Simulation summary

Lu$_2$S$_2$O$_6$ClF [Pm]
functional: r2SCAN
hole mass (harmonic mean over directions): 4.495 m_e
highest zone-centre vibration of the computed cell: 1049 cm⁻¹

ordered HgS$_{0.25}$Se$_{0.25}$Te$_{0.5}$ [P3m1]
functional: PET-OMAD-S (machine-learned potential)
volume: 30.8 Å³/atom

CsLaTe$_2$ [P6$_3$/mmc]
functional: PET-MAD-S 1.6 (machine-learned potential)
elastic constant C44: 16.20 GPa
Poisson's ratio (Hill average): 0.251
longitudinal speed of sound in a polycrystal: 2.898 km/s
transverse speed of sound in a polycrystal: 1.670 km/s
elastic Debye temperature: 157.0 K

NiV [Pm-3m], on the lattice of MoV
functional: r2SCAN
net magnetic moment: 1.40 μB/atom